Simulation summary

Calculations on a surface Ru atom (bonded to 9 Ru, and to N of the adsorbate; 1.2 Å below the adsorbate-free surface's top heavy atom) beside reacted N2O (split into N2 (on Ru) and O (on Ru)) on 0.25 ML O(hcp)/Ru(0001)-(2×2) (surface concentration Γ = 0.99 nm⁻²) with r2SCAN+rVV10 (remark: other products may be lower) yield a shortest Ru-Ru bond distance of 2.61 Å, a longest Ru–Ru bond length of 2.73 Å and a Ru–N bond length to the adsorbate of 1.99 Å.
With optB88-vdW//rev-vdW-DF2, we obtain for the reaction Rh(Cp)* → Rh(cyclo[CCHCHCHCH])* + H* on Rh(111) (remark: this method puts whole depositions too far uphill) a ΔE_rxn (species adsorbed separately) of 0.07 eV.
With DFT-r2SCAN, we obtain for Sn solute atom at an Ir lattice site, coherent TB on (111), in cubic iridium (#225) a Q_Bader(Sn), site nearest the fault plane of 1.18 e, a nearest-neighbor distance of Sn on the site nearest the fault plane of 2.762 Å, a net atomic charge of Sn from Bader analysis, far from the fault of 1.20 e, a shortest bond length of Sn in the bulk-like region away from the fault of 2.753 Å and a V_rel (far from the fault) of 4.8 Å^3.
Calculations on a C atom (in C12H33HfN4; bonded to 3 H and N; 1.6 Å above the adsorbate-free surface's top heavy atom; one of 2 alike) of reacted Hf(NEtMe)4 (turned into C12H33HfN4 (with H from the slab, on O)) on α-SiO2(0001) (quartz) with 9.7 geminal Si–OH groups per nm² (surface concentration Γ = 0.70 nm⁻²) with r2SCAN on r2SCAN+rVV10 geometries (remark: other products may be lower) yield a Bader effective charge of carbon in the ground state of 0.36 e, a q_Bader(C) with the core hole (hole charge included) of -0.77 e, an adsorbate Bader electron gain in the core-hole state (overstates charge transfer) of 0.07 and a highest minus lowest initial-state C 1s core-level shift (CLS) among like atoms of 0.27 eV.
Calculations on the reaction OH(surface) + HF(g) → F(surface) + H2O(g) on hydroxylated monoclinic ZrO2(-111), with 4.5 bridging OH per nm², after replacing 1.5 OH per nm² by F (1.33 nm² cell) with HSE06//r2SCAN+rVV10 (remark: not checked against measurements) yield a cumulative average reaction energy up to this coverage, starting from zero of -0.57 eV and a ΔEr averaged over the coverage interval starting at 0.8 nm⁻² and ending at this coverage of -0.46 eV.
With HSE06-D3(BJ)//r2SCAN+rVV10, we obtain for MoCl5 adsorbed on a full inhibitor layer of aniline (bound by aniline + OH* → C6H6N* + H2O; 2.7 per nm²) on amorphous MoO3 with 4.1 OH per nm² (a model of molybdenum's native oxide) (1.46 nm² cell) (remark: not checked against measurements; one patch of a glass that a learned potential made) an energy change on adsorption of the intact molecule (negative if bound) of -1.25 eV.
Calculations on an O atom (bonded to 3 In and 1 Ga; to 2 In and 1 Ga without the defect; 2.63 Å from the defect) at an O vacancy holding one H (charge -1; as H on metal; the missing O was bonded to 2 In and 1 Ga; nearest metals Ga at 1.8 Å, In at 2.2 Å, In at 2.5 Å, Ga at 3.2 Å and In at 3.5 Å) in amorphous InGaZnO4 of low density (5.24 g/cm³) with LAK on r2SCAN geometries (remark: such values missed their lab check; a learned potential made the glass; metals trap two of the electrons, and in HSE06 such forms are almost never as stable as charge +1; includes a lasting rearrangement of the glass) yield a C_Q(¹⁷O) of 3.15 MHz.
Calculations on PH3 adsorbed on the bare (110) facet of Ta (coverage 0.81 per nm², reacted: split into P (on Ta) and 3 × H (on Ta), 3 P-H bonds opened) with rev-vdW-DF2 yield a shortest P-Ta bond length between adsorbate and surface of 2.45 Å.
With HSE06-D3(BJ)//r2SCAN+rVV10, we obtain for the reaction Ga (adatom) + In (top layer) → Ga (top layer) + In (adatom) (an adatom's exchange into the top layer) on bare InN(11-20) surface (1.40 nm² supercell) (remark: not checked against measurements; its electronic state is in doubt) a reaction energy of -1.16 eV and an E_rxn to the product, at the best site located of -1.31 eV.
With LDA on r2SCAN+rVV10 geometries, we obtain for Mg in place of Ga paired with Hf in place of Ga at the 180° domain wall on (10-10) in wurtzite GaN (the zigzag inversion boundary IDB*, charge 0, defect at (0.333, 0.667, 0) and (-0.667, -0.333, 0) of the non-polar parent's cell, one defect per 99 Å² of wall) (remark: not checked against measurements) a binding energy of the defect to the domain wall, positive for attraction of 0.164 eV and a defect energy offset between the two domains, magnitude of 0.000 eV.
With DFT-HSE06, we obtain for Cl on O's site in amorphous In-Ga oxide (In:Ga = 1:1) (at an O site originally bonded to Ga at 1.98 Å, Ga at 2.04 Å, In at 2.16 Å, In at 2.54 Å, Fermi level at the conduction band minimum, against ½Cl2 and ½O2) (remark: a learned potential made the glass; not checked against measurements; one site in one model) a defect formation energy E^f[X^q] for q = +1 of 1.77 eV.
Calculations on the reaction ScCp3* + H* → ScCp2* + CpH* on Al/Sc-terminated Al3Sc(111) with harmonic transition-state theory on r2SCAN+rVV10//rev-vdW-DF2 (remark: the same calculation in rev-vdW-DF2 missed its lab check on barriers; only an estimate, as no saddle converged) yield a log10 of the forward rate constant in s⁻¹ at 200 °C, per site at unit coverages of -7.4, a log10 of the forward rate constant in s⁻¹ at 300 °C, per site at unit coverages of -3.9, a log10 of the forward rate constant in s⁻¹ at 400 °C, per site at unit coverages of -1.4 and a log10(k_rev/s⁻¹) at 300 °C, per site at unit coverages of -2.4.
With TASK on r2SCAN geometries, we obtain for heavily antimony-doped germanium (Fd-3m, 3.12% of sites substituted, 1.4×10²¹ cm⁻³) (neutral dopants arranged periodically, fixed undoped r2SCAN cell, without spin-orbit interaction, Ec evaluated at L) (remark: not checked against measurements; the sampled k-points may miss some valleys) a height of the Fermi level above the conduction band bottom in the undoped crystal with the same free-electron density and a uniform neutralising background of 0.553 eV.
Calculations on one Re atom on free-standing monolayer h-BN with a four-atom hole (one B and its three neighbours) (where it lands, in a periodic sheet of 68 atoms) with r2SCAN+rVV10 yield an ε_HOMO relative to E_vac on the atom's side of -4.59 eV and a LUMO energy referenced to vacuum at the atom-bearing face of -3.00 eV.
With ωB97M-V/SMD//B3LYP-D4 with no outer waters and a literature proton hydration energy, we obtain for the aqueous half-reaction [Cu(OH)(H2O)5]²⁺ + e⁻ ⇌ [Cu(OH)(H2O)5]⁺ (remark: this method missed its lab check; the method's mean absolute error on like measurements is 0.49 V; a ligand is largely a radical, so the oxidation state is only formal) a standard electrode potential vs SHE of 2.63 V.
Calculations on BiPh3 adsorbed on bare Cu(111) (adsorbed without dissociation, 0.67/nm²) with rev-vdW-DF2 (remark: the same calculation in r2SCAN+rVV10 missed its lab check; at best metastable, as a reacted form is lower in r2SCAN+rVV10) yield an adsorbate binding energy Eb (more negative = stronger binding) of -1.42 eV.
Calculations on the gas-phase silylation reaction IrCl(CO)3 + SiH4 → Ir(SiH3)(CO)3 + HCl with transition-state theory with Eckart tunneling on CCSD(T)//ωB97X-D3(BJ) (remark: not checked against measurements; its basis overbinds saddles with such heavy atoms, so the barrier is probably too low) yield a log10(k∞/cm³ molecule⁻¹ s⁻¹) at 100 °C of -22.9, a log10(k∞/cm³ molecule⁻¹ s⁻¹) at 200 °C of -20.8, a log10(k∞/cm³ molecule⁻¹ s⁻¹) at 300 °C of -19.4 and a log10(k∞/cm³ molecule⁻¹ s⁻¹) at 400 °C of -18.4.
With DFT-HSE06, we obtain for the Cu_C defect in cubic diamond (carbon) (charge +1, spin 1, about C3v symmetry, nucleus: C with 4 C at 1.52 to 1.55 Å and 1 Cu at 2.48 Å, 2.48 Å from the atom with the most spin, mean of 3 alike) an A_iso(¹³C) of -7.13 MHz, a dipolar ¹³C hyperfine coupling constant T (A∥ = a_iso + 2T) of 0.87 MHz, an atomic spin population (Voronoi partitioning) of 0.001 electrons, a s-projected spin magnetization within the atom's PAW sphere of -0.002 electrons and an integrated p spin density inside the atomic PAW sphere of -0.005 electrons.
With DFT-PBEsol, we obtain for the P_i defect in diamond-cubic germanium (at the energy minimum of the migration path) (remark: a rival form or path lies close; the same calculation in r2SCAN missed its lab check) a relaxation volume for q = +1, EF at the VBM of 24.7 Å^3 and a V_rel (q = +1, EF = CBM) of 31.8 Å^3.
Calculations on gaseous Nb(NtBu)Br3 (name: tribromo(tert-butylimido)niobium) with binary-encounter-Bethe (BEB) theory on Hartree-Fock orbitals with an ωB97M-V threshold (remark: not checked against measurements; Hartree-Fock's electronic state may differ from DFT's) yield an electron-impact TICS at 70 eV of 27.1 Å², an electron-impact TICS at 100 eV of 26.1 Å², an electron-impact TICS at 200 eV of 20.3 Å², an electron-impact TICS at 500 eV of 11.8 Å² and an electron-impact TICS at 1000 eV of 7.09 Å².
With DFT-r2SCAN, we obtain for the Σ19 (331)[1-10] symmetric tilt grain boundary in rock-salt MgO (remark: from thin grains and few k-points, so it can be tenths of an eV off) an E_HOMO − E_VBM,bulk of 0.03 eV and a lowest unoccupied level relative to the bulk CBM of -1.76 eV.
Calculations on the decomposition step of surface-bound cyclic CCHCHCH(O)CHCH to cyclic CCCHCH(O)CHCH plus adsorbed H on Mo(110) with harmonic transition-state theory on optB88-vdW//rev-vdW-DF2 (remark: the same calculation in rev-vdW-DF2 missed its lab check on barriers) yield a 200 °C forward rate constant, log10(k/s⁻¹) of 9.5, a 300 °C forward rate constant, log10(k/s⁻¹) of 10.1, a 400 °C forward rate constant, log10(k/s⁻¹) of 10.6 and a log10(k_rev/s⁻¹) at 300 °C, per site at unit coverages of 4.6.
With LAK + Boltzmann transport with a constant relaxation time, we obtain for tetragonal HfNi4As2 (#136) (r2SCAN-relaxed structure) (remark: the same calculation in r2SCAN missed its lab check on Hall coefficients for a constant mean free path) an ordinary Hall coefficient for B ∥ a and ωcτ ≪ 1 at 295 K (RH < 0 for electrons) of 1.08 ×10⁻¹⁰ m³/C, an ordinary weak-field Hall coefficient at 295 K with the field along the c axis (negative for electron-like carriers) of 2.80 ×10⁻¹⁰ m³/C and an ordinary RH at 295 K (low-field limit, directional average, negative if electron-like) of 1.66 ×10⁻¹⁰ m³/C.
Calculations on a Zn atom (bonded to 3 O; 2.95 Å from the defect) at interstitial H (charge +1; as a hydroxyl; nearest metals Zn at 2.4 Å, Zn at 2.6 Å, Zn at 2.9 Å, In at 2.9 Å and In at 3.4 Å) in In-Ga-Zn oxide (amorphous, 1:1:2 metal atomic ratio) with LAK on r2SCAN geometries (remark: such values missed their lab check; a learned potential made the glass) yield an electric quadrupole interaction constant C_Q(⁶⁷Zn) of 52.5 MHz.